[HSE06 on r2SCAN geometries] low-density amorphous structure of InGaZnO4 at 4.75 grams per cubic centimetre, O atom (bonded to 1 In, 1 Ga and 1 Zn; 3.12 Å from the defect) at an O vacancy holding one H (charge -1; as H on metal; the missing O was bonded to 1 In and 3 Zn; nearest metals Zn at 1.7 Å, In at 2.0 Å, Zn at 2.3 Å, Zn at 3.1 Å and Zn at 3.2 Å) (remark: such values missed their lab check; a learned potential made the glass; it may ionize in a larger cell; metals trap two of the electrons, and in HSE06 such forms are almost never as stable as charge +1): ¹⁷O NMR quadrupolar coupling parameter C_Q = 4.75 MHz